monoclinic HfO2 in P21/c, Ca on Hf's site, net spin 0 μB at charge 0 and 1 μB at charge -1, in a metastable form at charge -1
functional: HISS
remark: one charge is never the lowest (negative U); the carrier changes its orbital on the way; one vibration describes it poorly; the host also self-traps holes; from an extrapolated curve; such barriers missed their lab check, and real ones can be far lower
Marcus capture barrier (hole capture at charge -1): 0.23 eV